r²SCAN gives PdIrSrSi₂ [I-4m2] a width of hyperbolic range of 0.00 eV and a mean interband ε2 from 800 to 2500 nm of 29.

r²SCAN predicts that Mo₆NbTa₅ [Immm] has a width of hyperbolic range of 0.00 eV and a mean interband ε2 from 800 to 2500 nm of 30.

r2SCAN+rVV10 predicts that RhAuBi4 [P4/mmm] has a width of hyperbolic range of 0.00 eV and a mean interband ε2 from 800 to 2500 nm of 44.

r²SCAN predicts that Cu₃Ni₂La₂ [C2/m] has a width of hyperbolic range of 0.00 eV and a mean interband ε2 from 800 to 2500 nm of 41.

r²SCAN predicts that PtLaCa [Amm2] has a width of hyperbolic range of 0.00 eV and a mean interband ε2 from 800 to 2500 nm of 26.

r²SCAN predicts that calcium digermanide (CaGe₂) [P6₃mc] has a width of hyperbolic range of 0.00 eV and a mean interband ε2 from 800 to 2500 nm of 3.2.

r²SCAN gives Ga₃InZn₄Ba₂ [P-4m2] a width of hyperbolic range of 0.00 eV and a mean interband ε2 from 800 to 2500 nm of 23.

r²SCAN gives Al₂InAuBa [I4mm] a width of hyperbolic range of 0.00 eV and a mean interband ε2 from 800 to 2500 nm of 24.

r²SCAN predicts that IrPdAl2 [P4/mmm] has a width of hyperbolic range of 0.00 eV and a mean interband ε2 from 800 to 2500 nm of 20.

r²SCAN gives NiCuSe₃ [C2/m] a width of hyperbolic range of 0.00 eV and a mean interband ε2 from 800 to 2500 nm of 35.

r²SCAN gives AlZnCu₂La [I-4m2] a width of hyperbolic range of 0.00 eV and a mean interband ε2 from 800 to 2500 nm of 43.

r²SCAN predicts that Ag₄ScY₃ [P4/mmm] has a width of hyperbolic range of 0.00 eV and a mean interband ε2 from 800 to 2500 nm of 28.